Calculated properties

* SiO2/Si(001) stack, O atom (bonded to 1 P at 1.61 Å and 1 Si at 1.62 Å with an angle of 143°; bonded to the added P; 4.2 Å into the amorphous SiO2 from the interface) at a Si dangling bond (backed by three O) with P in place of the Si (charge 0; 3.1 Å into the amorphous SiO2 from the interface) in a stack: r²SCAN ΔSCF on HSE06 geometries (remark: atoms' shifts narrowly missed their lab check; one small model of the interface) core-level O 1s binding-energy shift (relative to the mean line inside the amorphous SiO2 without the defect) -0.22 eV
* isolated system of one neutral phosphorus atom and one neutral calcium atom, lowest-energy state found, with respect to the isolated atoms: scalar-relativistic CCSD(T) (remark: not checked against measurements) interaction energy (0.15 Å apart) 10548.7 eV, interaction energy (0.2 Å apart) 6049.2 eV, interaction energy (0.25 Å apart) 3834.8 eV, interaction energy (0.3 Å apart) 2645.2 eV, interaction energy (0.35 Å apart) 1846.1 eV, interaction energy (0.4 Å apart) 1303.3 eV